Computed values

## GeSi2 (P3m1, no. 156), -2.4% uniaxial strain along [0001]
DFT (r2SCAN) results
lattice parameter a: 3.911 angstrom
unit-cell parameter c: 9.308 angstrom
crystallographic density D_x: 3.469 g/cc
avg. NN distance r_NN: 2.351 angstrom
distance from silicon to the closest atom in its first coordination shell: 2.319 angstrom
maximum distance from Si to its first-shell neighbors: 2.385 angstrom

## Sn2PbSi (P3m1, no. 156)
DFT (r2SCAN) results
lattice parameter a: 4.490 angstrom
unit-cell parameter c: 14.91 angstrom
crystallographic density D_x: 6.030 g/cc
avg. NN distance r_NN: 2.685 angstrom
distance from lead to the closest atom in its first coordination shell: 2.737 angstrom
maximum distance from Pb to its first-shell neighbors: 2.910 angstrom

## Sn4SiGe5 (R3m, no. 160), at 1 GPa
DFT (r2SCAN) results
lattice parameter a: 4.224 angstrom
unit-cell parameter c: 52.11 angstrom
crystallographic density D_x: 5.359 g/cc
avg. NN distance r_NN: 2.526 angstrom
distance from germanium to the closest atom in its first coordination shell: 2.391 angstrom
maximum distance from Ge to its first-shell neighbors: 2.607 angstrom

## Sc2RuNi (P4/mmm, no. 123), at 10 GPa
DFT (r2SCAN) results
lattice parameter a: 3.134 angstrom
unit-cell parameter c: 6.084 angstrom
crystallographic density D_x: 6.940 g/cc
avg. NN distance r_NN: 2.687 angstrom
distance from nickel to the closest atom in its first coordination shell: 2.686 angstrom
maximum distance from Ni to its first-shell neighbors: 2.686 angstrom

## ScNbP2 (R3m, no. 160)
DFT (r2SCAN) results
lattice parameter a: 3.569 angstrom
unit-cell parameter c: 18.79 angstrom
crystallographic density D_x: 4.804 g/cc
avg. NN distance r_NN: 2.546 angstrom

## Zr4AlSn (I422, no. 97)
DFT (r2SCAN) results
lattice parameter a: 6.898 angstrom
unit-cell parameter c: 5.539 angstrom
crystallographic density D_x: 6.434 g/cc
avg. NN distance r_NN: 2.883 angstrom

## Zr2TiAu (P4/mmm, no. 123)
DFT (r2SCAN) results
lattice parameter a: 3.150 angstrom
unit-cell parameter c: 8.075 angstrom
crystallographic density D_x: 8.853 g/cc
avg. NN distance r_NN: 3.000 angstrom
distance from gold to the closest atom in its first coordination shell: 2.994 angstrom
maximum distance from Au to its first-shell neighbors: 3.150 angstrom

## YNi3Ga2 (Cmmm)
DFT (r2SCAN) results
lattice parameter a: 5.099 angstrom
cell parameter along the b axis: 8.542 angstrom
unit-cell parameter c: 4.010 angstrom
crystallographic density D_x: 7.690 g/cc
avg. NN distance r_NN: 2.531 angstrom